Computed values

GeHfO4 (Cmmm) was studied in rSCAN, where its hole eff. mass (directional harmonic avg.) equals 1.639 m₀.